DFT results

DFT-PBE run on Cu₂GaInO₄ (space group P3̄m1) finished: arithmetic mean of the Voigt and Reuss shear moduli = 42.11 GPa, isotropic Young's modulus in the Voigt–Reuss–Hill (VRH) scheme = 114.2 GPa, elastic stiffness constant C11 = 173.0 GPa, elastic stiffness constant C12 = 78.14 GPa, elastic stiffness constant C13 = 98.87 GPa